Calculated properties

We ran GGA-PBEsol on Co3 Fe1 Pd1 (P-1) (62% unlike-species pairs, P-1 ordering) and found that its energy of formation is 0.07 eV per atom.

When Ba1 P2 Ti1 (Cmcm) is calculated with DFT-LDA (remark: doubtful: it includes the strain energy of another functional's geometry), the energy of formation is -1.03 eV per atom.